Calculated properties

a-InGaZnO4 (cooling rate 3 K/ps), In atom (neighbours O at 2.11, 2.12, 2.18 and 2.47 Å; H at 1.76 Å; nearest metal Zn at 3.30 Å; 1.76 Å from the defect) at an O vacancy holding two H (charge 0; as two H on metals; the missing O was bonded to 1 In, 1 Ga and 2 Zn; nearest metals Ga at 1.9 Å, Zn at 2.2 Å, In at 2.4 Å, Zn at 2.5 Å and Ga at 3.5 Å) / r2SCAN ΔSCF (remark: not checked against measurements; a learned potential made the glass) / core-electron binding energy shift ΔCEBE of In 3d from the In mean in the defect-free film -0.04 eV